DFT results

| Formula | Space group | Functional | Li intercalation capacity [mAh/g] |
|---|---|---|---|
| CaBiCrO5 | Pbca | r2SCAN+U | 69 |
| monoclinic BaV3O8 | P21/m, No. 11 | r2SCAN+U | 63 |